Simulation summary

Task: estimate the SevenNet-0 (machine-learned potential) result for GePb2C2 (R3m) (remark: doubtful: it includes the strain energy of another functional's geometry).
Answer: formation energy 1.20 eV per atom

Task: estimate the SevenNet-l3i5 (machine-learned potential) result for Ni2AlSe2 (I4/mmm).
Answer: formation energy -0.09 eV per atom

Task: estimate the PW91 result for TaHf2NbGe4 (Pmmm) (remark: doubtful: it includes the strain energy of another functional's geometry).
Answer: formation energy -0.25 eV per atom

Task: estimate the LDA result for GeBi2S2Te2 (I-4m2) (remark: doubtful: it includes the strain energy of another functional's geometry).
Answer: formation energy -0.08 eV per atom